Calculated properties

Ba3ZrSnPbO9 (P3m1) was studied in MACE-MPA-0 (machine-learned potential), where its Debye characteristic temperature from elastic data equals 428.4 K.

Within GGA-PBEsol, RbYIn2Br6 (R3) is found to have a Debye characteristic temperature from elastic data of 81.36 K.

Within HSE, HfPtCu2 (P4/mmm) is found to have a Debye characteristic temperature from elastic data of 196.7 K.

AuAlSe2 (P42/m) was studied in r²SCAN, where its Debye characteristic temperature from elastic data equals 125.0 K.

VZn3 (P63/mmc) was studied in SevenNet-0 (machine-learned potential), where its Debye characteristic temperature from elastic data equals 241.4 K.

Within GGA-PBEsol, ZrTaNb2N4 (Pmm2) is found to have a Debye characteristic temperature from elastic data of 665.8 K.

MgY2SiN4 (I-42m) was studied in GGA-PBEsol, where its Debye characteristic temperature from elastic data equals 377.9 K.

In5N4As (Imm2) was studied in PET-OMat-S (machine-learned potential), where its Debye characteristic temperature from elastic data equals 320.1 K.

Within GGA-PBEsol, KScGeBr3Cl3 (P1) is found to have a Debye characteristic temperature from elastic data of 141.2 K.

Within GGA-PBEsol, Hf2Ga (I4/mmm) is found to have a Debye characteristic temperature from elastic data of 245.7 K.

SnSi3O8 (Cmmm) was studied in GGA-PBEsol, where its Debye characteristic temperature from elastic data equals 892.2 K.

Within HSE, Na2ScBiS4 (P2/m) is found to have a Debye characteristic temperature from elastic data of 327.8 K.

Within PET-OMAD-S (machine-learned potential), In3GaN2SbP (Cm) is found to have a Debye characteristic temperature from elastic data of 270.1 K.

Within HSE, CuAg (P-6m2) is found to have a Debye characteristic temperature from elastic data of 252.5 K.

WIr2Ni (I4/mmm) was studied in GGA-PBEsol, where its Debye characteristic temperature from elastic data equals 406.7 K.

Within GGA-PBEsol, Sr3Sc2O6 (I4/mmm) is found to have a Debye characteristic temperature from elastic data of 458.2 K.